Crystal  Symmetry  System  Theory  Magnetic moment [Bohr magnetons per atom]
CrNaSe₂  R-3m, no. 166  (11-20) surface plane, 7.6 Å thick film  r²SCAN  0.75
CuNi  -  (11-20)-oriented film, thickness ≈ 7 Å, indexed as {110} in the underlying cubic cell  r²SCAN  0.24